H loss from SiHOCH(CH<sub>2</sub>N(CH<sub>3</sub>)<sub>2</sub>)(CH<sub>3</sub>)* to give SiOCH(CH<sub>2</sub>N(CH<sub>3</sub>)<sub>2</sub>)(CH<sub>3</sub>)* + H* on the Ni(111) facet
functional: harmonic transition-state theory on rev-vdW-DF2
remark: this method missed its lab check on barriers
log10 of the forward rate constant in s⁻¹ at 200 °C: 13.0
log10 of the forward rate constant in s⁻¹ at 300 °C: 13.0
log10 of the forward rate constant in s⁻¹ at 400 °C: 13.1
log10 k<sub>b</sub> (s⁻¹ per site, unit coverages) at 300 °C: 9.6